| compound | symmetry | method | result |
|---|---|---|---|
| monoclinic Ba4BiBr2P | P2/m | r2SCAN+rVV10 | splitting of the top two valence bands 0.27 eV |
| tetragonal Ir2NbV | P4/mmm | r2SCAN | total magnetic moment per atom 0.00 μ_B/atom |